DFT results

barium gold zinc germanide Ba2Au3Zn4Ge [P-4m2]; PBEsol; density of electronic states g(E) within roughly 0.4 eV on either side of the Fermi level 0.478 states/eV per atom